Calculated properties

Crystal; Symmetry; Method; Remark; Magnetic moment [Bohr magnetons per atom]
Ti7MoN8; Fm-3m, no. 225; r2SCAN meta-GGA; -; 0.00
Nb36PtSi23; Pmm2, no. 25; r2SCAN meta-GGA; -; 0.00
Sr15Ni16ZrO48; P1; r2SCAN+U; the magnetic order is undecided; 0.00
K2SiP2; Ibam; r2SCAN+rVV10; -; 0.00
ZrCu2Cd; Fm-3m; r2SCAN meta-GGA; -; 0.00
HfBeTl; Cmcm, no. 63; r2SCAN+rVV10; -; 0.00
Nb2Ga3Al3; P-4m2; r2SCAN meta-GGA; -; 0.00
CaNiBN; P4/nmm, no. 129; GGA-PBEsol; -; 0.00
CuRhSnS4; P4122, no. 91; HSE06 hybrid DFT; -; 0.00
BiCoO3; Pnma, no. 62; r2SCAN+U; -; 0.00
PbLa2Te4; I-42d; r2SCAN+rVV10; -; 0.00
V12Ni; R-3m, no. 166; revTPSS; -; 0.08